DFT results

According to vdW-DF, the (010) surface of Ta2WCN2 [Amm2] (5.8 Å film) (remark: doubtful: it includes the strain energy of another functional's geometry) has a surface energy of 3.34 J/m².